formula  space group  case  method  remark  top zone-centre optical mode [cm^-1]
PtTa  Cmcm, #63  biaxial ε<sub>∥</sub> = +1.5%, (010) plane  r2SCAN meta-GGA  without LO-TO splitting  176
ordered Hg<sub>0.75</sub>Zn<sub>0.25</sub>Te  R3m, #160  -  r2SCAN meta-GGA  without LO-TO splitting  176
Rb2CdF2I2  I4/mmm  -  WC  without LO-TO splitting  250
CuC<sub>2</sub>As<sub>3</sub>  Cmcm, #63  -  r²SCAN+D3(BJ)  without LO-TO splitting  981
TiSiC<sub>2</sub>  P3m1, #156  -  r2SCAN meta-GGA  without LO-TO splitting  747
ordered K<sub>0.5</sub>Na<sub>0.5</sub>NbO<sub>3</sub>  R3m, #160  -  r²SCAN+D3(BJ)-ATM  without LO-TO splitting  931
Zr<sub>3</sub>O<sub>2</sub>S  P6<sub>3</sub>/mmc, #194  -  DFT (PBEsol)  without LO-TO splitting  445
SnPtZr  P-62m, #189  -  DFT (PBEsol)  without LO-TO splitting  205
ordered Hg<sub>0.2</sub>Zn<sub>0.8</sub>Te  I-4m2, #119  +2.4% shear, axes [100] and [001]  DFT (PBEsol)  without LO-TO splitting  194
ordered Hf<sub>0.5</sub>Zr<sub>0.5</sub>O<sub>2</sub>  Pc, #7  -  DFT (PBEsol)  without LO-TO splitting  719
LiK2BiF6  R-3  -  WC  without LO-TO splitting  455
Ga<sub>2</sub>MnBaGe  P4/mmm, #123  -  AM05  without LO-TO splitting  348